When V_Se–N_Se vacancy–substitution complex, coplanar, in isolated monolayer 2H-MoSe$_2$ is calculated with HSE06 (remark: such sites, shapes and spins missed their lab check), the separation between the N atom and its closest neighbour, Mo, for q = -1 is 1.93 Å, the net Bader charge of N in the -1 charge state is -1.21 e, the separation between the N atom and its closest neighbour, Mo, for q = -2 is 1.98 Å and the net Bader charge of N in the -2 charge state is -1.22 e. When V_S–N_S vacancy–substitution complex, coplanar, in isolated monolayer 2H-MoS$_2$ is calculated with HSE06 (remark: such sites, shapes and spins missed their lab check), the separation between the N atom and its closest neighbour, Mo, for q = -1 is 1.93 Å and the net Bader charge of N in the -1 charge state is -1.18 e.